DFT results

| crystal | space group | system | functional | remark | result |
|---|---|---|---|---|---|
| MgCd2HgTe4 | - | (11-20) film, about 9 Å thick | DFT (LDA) | - | IP 5.46 eV |
| tetragonal AlNaSe2(100) surface | I4/mcm, #140 | slab thickness = 11.3 Å | r2SCAN+D3(BJ)-ATM | - | conduction band minimum below the vacuum level 3.30 eV |
| orthorhombic ReSSe3W | Pmn21, #31 | 2D sheet, thickness 1 layer | r2SCAN+D3(BJ) | doubtful: the cells may differ in a second way, such as a distortion that only some of them made, so their differences needn't come from the stated change | work function 4.40 eV |
| tetragonal AuPt6Rh | P4/mmm, #123 | - | DFT-r2SCAN | - | a-axis lattice constant 3.955 Å; lattice parameter c 7.876 Å |